Co9WTa2 [R3m], uniaxial ε_[0001] = +1.5%, ε_⊥ = 0 by EAM (force field) => E_strain 2.822 meV atom⁻¹, stress along the uniaxial loading direction (positive for tension) 4.830 GPa
NiTa2Se5, isolated sheet, with the lattice vectors of Ta2NiS5 by PBEsol => E_vac − E_F 4.90 eV
VTiCa2O6 [P4/mmm], at 6 GPa by HSE06 (remark: doubtful) => magnetic moment 0.10 μB per atom
GaBi2ScO6 [R3] by PET-OMat-S (machine-learned potential) => second-order elastic constant C44 39.28 GPa, polycrystalline Poisson's ratio ν (Hill average) 0.312, longitudinal sound velocity v_l (polycrystalline) 4.510 km/s, speed of sound (shear waves, polycrystal) 2.356 km/s, Debye characteristic temperature from elastic data 331.1 K
BiI [P63/mmc] by LDA (VWN) => Fermi-surface average of v_F 4.653 10⁵ m/s
Zn2HgBeTe4 [Pm], +1.5% isotropic strain within the (001) plane by PBEsol => a-axis lattice constant 7.153 angstrom, b 4.332 angstrom, length of lattice vector c 7.337 angstrom, mass per unit volume 6.215 g/cm3, mean nearest-neighbour (NN) spacing 2.573 angstrom, minimum distance from Hg to its nearest neighbors 2.772 angstrom
In4Ga2Sb3As3 [Cm] by revTPSS (remark: doubtful: it includes the strain energy of another functional's geometry) => formation energy from the elements -0.09 eV atom⁻¹
TaAlO4 [P-4m2], at 4.5 GPa by PBEsol => a-axis lattice constant 3.369 angstrom, length of lattice vector c 5.050 angstrom, mass per unit volume 7.878 g/cm3, mean nearest-neighbour (NN) spacing 1.905 angstrom, average of the 8 shortest interatomic distances from the Al site 2.124 angstrom [lab value: TaAlO4 (alumotantite, Pbcn) at ambient pressure: density = 7.47 g/cm³]